DFT results

Stillinger-Weber (force field) run on greenockite (CdS), +1.5% shear strain between [0001] and [1-100] finished: wavenumber of the lowest-lying optical phonon at the Brillouin zone centre (negative if imaginary) = 96.39 cm⁻¹
SevenNet-0 (machine-learned potential) run on HfTaNbC3 (Imm2), -1.5% uniaxial strain along [100] finished: wavenumber of the lowest-lying optical phonon at the Brillouin zone centre (negative if imaginary) = 85.49 cm⁻¹
rVV10 run on rhombohedral GeSc2Te4 (R3m, #160) finished: wavenumber of the lowest-lying optical phonon at the Brillouin zone centre (negative if imaginary) = 27.53 cm⁻¹
DFT-r2SCAN run on rhombohedral BaCrF6 (R-3m, #166), +0.5% biaxial strain in the (0001) plane (remark: doubtful: the run may have ended in a false, metastable or unconverged electronic or spin state) finished: wavenumber of the lowest-lying optical phonon at the Brillouin zone centre (negative if imaginary) = -635.2 cm⁻¹